Computed values

Ga4ZnPt3Ba2 in P-4m2, no. 115 by r2SCAN meta-GGA => states at the Fermi level 0.51 per eV per atom
NiPtZn in Cm by r2SCAN meta-GGA => states at the Fermi level 0.49 per eV per atom
Ca8Pd3Pt2 in Cmmm by r2SCAN meta-GGA => states at the Fermi level 0.32 per eV per atom
NbK6P4 in P6_3mc, no. 186 by r²SCAN+rVV10 => states at the Fermi level 0.90 per eV per atom
FeTb3B7 in Cmcm, no. 63 by r2SCAN meta-GGA => states at the Fermi level 0.18 per eV per atom
VMo15 in Cmmm by r2SCAN meta-GGA => states at the Fermi level 0.50 per eV per atom
Pt3Na4 in P6/mmm, no. 191 by r2SCAN meta-GGA => states at the Fermi level 0.28 per eV per atom
AlFeMnMoV in R3m, no. 160 by r2SCAN meta-GGA => states at the Fermi level 0.27 per eV per atom
Ga3Ni4Sr2Si in P-4m2, no. 115 by r2SCAN meta-GGA => states at the Fermi level 0.59 per eV per atom
LaPd3P2 in C2/m by r2SCAN meta-GGA => states at the Fermi level 0.42 per eV per atom
Sc3La2Ge4 in P2_1/c, no. 14 by r2SCAN meta-GGA => states at the Fermi level 0.61 per eV per atom
Y2CoZn16 in R3m by r2SCAN meta-GGA => states at the Fermi level 0.33 per eV per atom